A random mixed crystal of Zn2MoO4(Se0.7Te0.3O3) in P2_1 was studied in HSE06, where its theoretical band-gap energy equals 5.0 eV.
A (1 1 0)-oriented surface of BaNb2O6 in C222_1 (terminated by 2 O, with Ba beneath) was studied in r²SCAN, where its occupied surface-state level above the bulk VBM equals 0.25 eV and its azimuthally averaged tensile surface stress equals -1.1 N/m.
Within PBE0, the Li_{i} defect in quartz (SiO2) in P3_221 (remark: the host may rearrange around Li_i(-1)) is found to have an ε(+1/-1) − E_v of 7.16 eV.
A (0 1 0)-oriented surface of Zr3AlN in Cmcm (terminated by half a plane of Al, with 2 Zr beneath) was studied in r²SCAN, where its azimuthally averaged tensile surface stress equals 2.6 N/m.
Within r²SCAN, H migration by the vacancy mechanism in KH (rock-salt, charge +1) is found to have a migration energy for a nearest-neighbour jump of 4.00 Å of 0.43 eV.
Within r2SCAN with HSE06 band edges, the Co_{Ta} defect in TaVO5 in P2_1/c (site 4e at 0.06 0.25 0.36) is found to have an ε(+3/-1) − E_v of 1.19 eV, an E_c − ε(+3/-1) of 2.41 eV, an ε(-1/-2) − E_v of 1.43 eV, an E_c − ε(-1/-2) of 2.18 eV, an ε(-2/-3) − E_v of 2.87 eV and an E_c − ε(-2/-3) of 0.73 eV.
A (1 0 3)-oriented surface of stannite Ag2CdGeSe4 in I-42m (Se-terminated, with Ge beneath, from the bulk band edges) was studied in r2SCAN+rVV10, where its electron affinity (EA) equals 5.2 eV.
Within r2SCAN with HSE06 band edges, the Si_{i} defect in X1 phase Y2SiO5 (remark: further charges may be stable) is found to have an E_ZPL (hole capture, initial charge -2) of 4.84 eV, a relaxation energy for hole capture in charge state -2 of 1.02 eV, a mean phonon energy ħω for hole capture at q = -2 of 58 meV, a HR factor S, lower limit (h⁺ capture, charge state -2) of 17.4, a classical barrier height E_b for nonradiative h⁺ capture at q = -2 of 3.60 eV and an emission peak energy for radiative hole capture in charge state -2 of 3.83 eV.
A (0 1 1)-oriented surface of Mo3Cr2MnB4 in Amm2 (B-terminated, with Mo, Mo, B and Cr beneath) was studied in r²SCAN, where its WF equals 4.4 eV.
Within HSE06, Cl_{i} migration in rhombohedral LiTaO3 in R3c (singly negative) (remark: In r2SCAN another form that isn't compact lies up to 0.3 eV below the one that the barrier counts from) is found to have a migration barrier in all three dimensions of 1.02 eV.
Within r2SCAN with HSE06 band edges, the La_{Y} defect in Y6SeO12 in R-3 (in equilibrium with the phases into which the crystal would decompose) (remark: further charges may be stable) is found to have an E_f(q = 0, E_F = E_VBM) of 0.84 eV, an E_f(q = -1, E_F = E_VBM) of 3.88 eV, an E_f(q = -2, E_F = E_VBM) of 6.21 eV, an E_f(q = -3, E_F = E_VBM) of 9.18 eV and an E_f(q = -4, E_F = E_VBM) of 11.58 eV.
Within r2SCAN+rVV10 with HSE06 band edges, interstitial Co in 2H-WSe2 in P63/mmc is found to have a full width at half maximum of the emission band at room temperature for hole capture at charge 0 of 0.23 eV.